* Ge(001) 2×1 surface without co-adsorbates, reaction SiH2CH3* → SiH(CH3)* + H* (decomposition of an adsorbed fragment; the group's H moves to a surface Ge atom that is bonded to its site, and its Si atom bonds to a surface Ge atom that is bonded to its site) at neighbouring atoms of two dimers in one row (Ge-SiH2CH3 and Ge-H), 2.56 nm² surface cell: transition-state theory on HSE06-D3(BJ)//r²SCAN+rVV10 (remark: r2SCAN+rVV10 missed its lab check on barriers; a state with two lone dangling bonds may have a lower, spin-polarized form; the reference surface relaxed to a lower form) log10 of the rate constant in s⁻¹ at 300 °C 7.5, log10 of the rate constant in s⁻¹ at 400 °C 8.3, log10 of the rate constant in s⁻¹ at 500 °C 8.8
* α-cristobalite SiO₂(101) slab with 4.9 single Si–OH groups per square nanometer of surface, reaction O-InMe2* + tBuOH → O-InMe(OtBu)* + CH4 (co-reactant's ligand exchange; following O-H* + InMe3 → O-InMe2* + CH4; the grafted In is bonded to one O and one OH of the surface), 1.63 nm² supercell: transition-state theory on RPBE//r²SCAN+rVV10 (remark: r2SCAN+rVV10 missed its lab check on barriers) log10 of the rate constant (s⁻¹) for reaction from the adsorbed state at 100 °C -3.6, log10 of the rate constant (s⁻¹) for reaction from the adsorbed state at 200 °C 0.0, log10 of the rate constant (s⁻¹) for reaction from the adsorbed state at 300 °C 2.3, log10 of the rate constant (s⁻¹) for reaction from the adsorbed state at 400 °C 4.0
* 2×1-reconstructed Si(001) with all other surface sites terminated by H, reaction Ga(CH3)2* + H* → GaCH3* + CH4(g) (elimination from an adsorbed fragment; the group's CH3 leaves with the other site's H, and its Ga atom bonds to that site) at neighbouring atoms of two dimers in one row (Si-Ga(CH3)2 and Si-H), 2.36 nm² supercell: transition-state theory on rev-vdW-DF2//r²SCAN+rVV10 (remark: not checked against measurements) log₁₀(k/s⁻¹) for barrier crossing at 400 °C -0.6, log₁₀(k/s⁻¹) for barrier crossing at 600 °C 2.3, log₁₀(k/s⁻¹) for barrier crossing at 800 °C 4.2, log₁₀(k/s⁻¹) for barrier crossing at 1000 °C 5.5
* β-Si3N4(0001) with 6.0 NH2 and 6.0 NH per nm², reaction N-H* + InCp → N-In* + CpH (first ligand exchange), 1.50 nm² cell: transition-state theory on HSE06-D3(BJ)//r²SCAN+rVV10 with a ωB97M-V cluster correction (remark: r2SCAN+rVV10 missed its lab check on barriers) log10 of the rate constant (s⁻¹) for reaction from the adsorbed state at 300 °C 1.3, log10 of the rate constant (s⁻¹) for reaction from the adsorbed state at 400 °C 2.9
* otherwise H-terminated 3C-SiC(001)-(2×1) surface, reaction H(g) + NH2* → NH* + H2(g) (abstraction by a radical) at a surface Si atom, co-adsorbed H on an adjacent Si, slab supercell with 1.52 nm² surface area per side: transition-state theory on RPBE//r²SCAN+rVV10 (remark: r2SCAN+rVV10 missed its lab check on barriers; an electron probably moves on adsorption; the surface has already gained unpaired spins) log10 of the rate constant in s⁻¹ from the adsorbed state at 1100 °C 11.5, log10 of the rate constant in s⁻¹ from the adsorbed state at 1350 °C 11.9
* OH-functionalized amorphous InGaZnO₄ (6.9 groups/nm²), reaction O-H* + Si2H6 → O-SiH3* + SiH4 (first ligand exchange), 1.16 nm² supercell: transition-state theory on r²SCAN+rVV10 (remark: this method missed its lab check on barriers; one patch of a glass that a learned potential made) log10 of the rate constant (s⁻¹) for reaction from the adsorbed state at 300 °C 3.1, log10 of the rate constant (s⁻¹) for reaction from the adsorbed state at 400 °C 4.4
* otherwise clean InN(10-10), reaction C2H5* → H* + C2H4(g) (β-hydride elimination; the group's β H atom goes to a surface N atom that is three or more bonds from its site) at two bonded surface atoms (In-C2H5 and N-H), 1.61 nm² cell: transition-state theory on rev-vdW-DF2//r²SCAN+rVV10 (remark: not checked against measurements) log10 of the rate constant in s⁻¹ at 400 °C 7.2, log10 of the rate constant in s⁻¹ at 550 °C 8.4, log10 of the rate constant in s⁻¹ at 700 °C 9.2
* Si₀.₅Ge₀.₅(100)(2×1) with two H per dimer (one on each atom), etch step (*GeH)(*Si)2Si(OH) + H2O(g) + H2O(g) → (*Si)2Si(OH)2 + *GeH2 + H2O(g) (H2O breaking the Si-Ge dimer bond, with a second H2O as the proton's relay), initial d(Si–O) = 1.66 Å, d(Si–Si) = 2.35 and 2.36 Å, d(Si–Ge) = 2.47 Å at the reacting Si, 2.47 Å bond cleaved, 1.22 nm² supercell: transition-state theory on RPBE//r²SCAN+rVV10 (remark: r2SCAN+rVV10 missed its lab check on barriers; one random arrangement of the alloy; the saddle may be that of another motion) log10 of the rate constant in s⁻¹ for reaction from the adsorbed state at 25 °C -11.3, log10 of the rate constant in s⁻¹ for reaction from the adsorbed state at 250 °C -1.7
* hydroxyl-covered α-Al₂O₃(0001) surface bearing 15.3 bridging OH groups nm⁻², reaction Ni(CO)4 → Ni(CO)3* + CO (neutral ligand's displacement), 1.37 nm² surface cell: transition-state theory on HSE06-D3(BJ)//r²SCAN+rVV10 (remark: not checked against measurements) log10 of the rate constant in s⁻¹ from the adsorbed state at 300 °C 6.0, log10 of the rate constant in s⁻¹ from the adsorbed state at 400 °C 7.2
* H-terminated AlN(0001), reaction InCH3(g) + H* → InH(CH3)* (insertion in a surface bond) at a surface Al atom, 3/4 ML H, 1.00 nm² supercell: transition-state theory on r²SCAN+rVV10 (remark: not checked against measurements; a lower path may exist) log10 of the rate constant in s⁻¹ from the adsorbed state at 1100 °C 6.7, log10 of the rate constant in s⁻¹ from the adsorbed state at 1350 °C 7.7, log10 of the rate constant in s⁻¹ from the adsorbed state at 1600 °C 8.4
* a-Si₂N₂O (1.7 NH₂ nm⁻², 3.4 OH nm⁻², 3.4 NH nm⁻²), etch step (*N)(*O)2SiF + HCl(g) → (*N)(*O)SiClF + *OH (HCl breaking the Si-O back bond), reacting Si with initial Si–F 1.59 Å, Si–O 1.62 and 1.62 Å and Si–N 1.70 Å, 1.62 Å bond cleaved, 1.18 nm² supercell: transition-state theory on HSE06-D3(BJ)//r²SCAN+rVV10 (remark: r2SCAN+rVV10 missed its lab check on barriers; a proton is already shared or passed in the adsorbed state; its edge-sharing tetrahedra may be unusually reactive; one patch of a glass that a learned potential made; one site of one small amorphous model; the surface is metastable, as it has a lower form) log10 of the rate constant in s⁻¹ for reaction from the adsorbed state at 25 °C -9.0, log10 of the rate constant in s⁻¹ for reaction from the adsorbed state at 250 °C 0.3, log10 of the rate constant in s⁻¹ for reaction from the adsorbed state at 600 °C 5.4
* hydroxylated bixbyite Y2O3(111), with 3.1 bridging OH per nm², reaction O-H* + InMe3 → O-InMe2* + CH4 (first ligand exchange), 1.94 nm² cell: transition-state theory on r²SCAN+rVV10 (remark: this method missed its lab check on barriers) log10 of the rate constant in s⁻¹ from the adsorbed state at 100 °C -2.8, log10 of the rate constant in s⁻¹ from the adsorbed state at 200 °C 0.5, log10 of the rate constant in s⁻¹ from the adsorbed state at 300 °C 2.7, log10 of the rate constant in s⁻¹ from the adsorbed state at 400 °C 4.2
* monoclinic HfO₂(1̄11) ALD starting surface with 2.3 terminal hydroxyls and 2.3 bridging hydroxyls (OH) per nm², reaction O-H* + Ga(NMe2)3 → O-Ga(NMe2)2* + HNMe2 (first ligand exchange), 1.31 nm² surface cell: transition-state theory on ωB97M-V//r²SCAN+rVV10 (remark: r2SCAN+rVV10 missed its lab check on barriers; the reference surface relaxed to a lower form; the surface rearranged as it relaxed) log10 of the rate constant in s⁻¹ from the adsorbed state at 100 °C 6.1, log10 of the rate constant in s⁻¹ from the adsorbed state at 200 °C 7.7, log10 of the rate constant in s⁻¹ from the adsorbed state at 300 °C 8.7, log10 of the rate constant in s⁻¹ from the adsorbed state at 400 °C 9.4
* F-covered bixbyite In₂O₃(111) with 3.4 F atoms per nm², ligand transfer F* + HCl → Cl* + HF, which hands Cl to a top In atom (originally bonded to 3 O and 3 F), 1.78 nm² surface cell: transition-state theory on r²SCAN+rVV10 (remark: this method missed its lab check on barriers; a barrierless path may exist; the reagent may bind far more strongly at the surface's O) log10 of the rate constant (s⁻¹) from the adsorbed state at 150 °C 7.9, log10 of the rate constant (s⁻¹) from the adsorbed state at 250 °C 8.5, log10 of the rate constant (s⁻¹) from the adsorbed state at 350 °C 9.0